Computed values

Within PET-OMat-S (machine-learned potential), Ca<sub>2</sub>Ru<sub>4</sub>B<sub>2</sub>Sn<sub>3</sub>Si (space group I4mm) is found to have a ΔE<sub>f</sub> of -0.4 eV/atom.
RhAl6Ge2 (space group P-62m) was studied in r2SCAN meta-GGA, where its ΔE<sub>f</sub> equals -0.3 eV/atom.
the Mg-Zn-Ga compound Mg<sub>3</sub>ZnGa<sub>4</sub> (space group Immm) was studied in HSE06 hybrid DFT (remark: doubtful: it includes the strain energy of another functional's geometry), where its ΔE<sub>f</sub> equals -0.1 eV/atom.
Within HSE06 hybrid DFT, Ge<sub>6</sub>S<sub>3</sub>Se<sub>2</sub>Te (space group Cm) (remark: doubtful: it relaxed to a cell whose proportions differ from the given one's by over 8%) is found to have a ΔE<sub>f</sub> of -0.2 eV/atom.
Within HSE06 hybrid DFT, cadmium mercury oxide (Cd<sub>3</sub>HgO<sub>4</sub>) (space group Pmn2<sub>1</sub>) (remark: doubtful: it includes the strain energy of another functional's geometry) is found to have a ΔE<sub>f</sub> of -0.8 eV/atom.
Within LAK, Hf2Zr3Al (space group Amm2) (remark: doubtful: it includes the strain energy of another functional's geometry) is found to have a ΔE<sub>f</sub> of -0.1 eV/atom.
Zr5Ge3N (space group P63/mcm) was studied in DFT (PBEsol), where its ΔE<sub>f</sub> equals -1.2 eV/atom.
Within vdW-DF-cx, In<sub>5</sub>CP<sub>2</sub>N<sub>2</sub> (space group C2/m) (remark: doubtful: it includes the strain energy of another functional's geometry) is found to have a ΔE<sub>f</sub> of 0.4 eV/atom.
barium magnesium silver germanide (BaMgAgGe<sub>2</sub>) (space group I-4m2) was studied in PET-OMAD-S (machine-learned potential), where its ΔE<sub>f</sub> equals -0.5 eV/atom.
the Ti-Ta-Sn compound TiTaSn (space group I4/mmm) was studied in DFT (PBEsol), where its ΔE<sub>f</sub> equals -0.2 eV/atom.
Within DFT (PBEsol), yttrium silver selenide (YAgSe<sub>2</sub>) (space group P2<sub>1</sub>2<sub>1</sub>2<sub>1</sub>) is found to have a ΔE<sub>f</sub> of -1.2 eV/atom.
niobium vanadium boride (Nb<sub>3</sub>VB<sub>4</sub>) (space group Pc) was studied in DFT (PBEsol), where its ΔE<sub>f</sub> equals -0.8 eV/atom.